Calculated properties

Compound	Theory	Remark	Result
single Pd atom adsorbed at an A-type, square-microfaceted step of Ag(111)	transition-state theory on PBEsol with r2SCAN+rVV10's prefactor	the same calculation in r2SCAN+rVV10 missed its lab check on barriers; the prefactor is assumed, and may be tenfold off	exchange rate per path for step descent at 25 °C 4.9e+08 s⁻¹; exchange rate per path for step descent at 100 °C 2.6e+09 s⁻¹; exchange rate per path for step descent at 250 °C 1.7e+10 s⁻¹; exchange rate per path for step descent at 400 °C 5e+10 s⁻¹
single Al adatom at an A-type step on Al(111) with 50% Mg in the edge row, at every other site	transition-state theory on PBEsol with r2SCAN+rVV10's prefactor	the same calculation in r2SCAN+rVV10 missed its lab check on barriers; the adatom is metastable, as it's lower once it enters or rearranges the surface; the added element's arrangement is assumed; the prefactor is assumed, and may be tenfold off; only a scale, as the barrier is under 3 kT	exchange rate per path for step descent at 100 °C 2.5e+11 s⁻¹; exchange rate per path for step descent at 250 °C 5.4e+11 s⁻¹; exchange rate per path for step descent at 400 °C 8.3e+11 s⁻¹
single Ru adatom at a square-microfaceted A step of Ru(0001) whose edge has Al in every third site	transition-state theory on r2SCAN+rVV10 with PBEsol's prefactor	this method missed its lab check on barriers; the slab's magnetism may be an artefact; the added element's arrangement is assumed; the prefactor is assumed, and may be tenfold off	exchange rate per path for step descent at 25 °C 250000 s⁻¹; exchange rate per path for step descent at 100 °C 6.7e+06 s⁻¹; exchange rate per path for step descent at 250 °C 2.9e+08 s⁻¹
one adsorbed tin atom at a step with a triangular microfacet (B type) on the (111) surface of gold	transition-state theory on PBEsol with r2SCAN+rVV10's prefactor	the same calculation in r2SCAN+rVV10 missed its lab check on barriers; the prefactor is assumed, and may be tenfold off	exchange rate per path for step descent at 25 °C 1.6e+10 s⁻¹; exchange rate per path for step descent at 100 °C 4.2e+10 s⁻¹